PdCrO4 (#109), (110) face, thickness t = 4.5 Å
functional: r2SCAN
net magnetization: 0.00 μB/atom